DFT (r2SCAN) predicts that a pair of substitutional Ni and P atoms on the Cu sublattice of Cu (Fm-3m) (supercell with 108 lattice sites) has a Ni–P distance in the lowest-energy configuration found of 2.29 Å.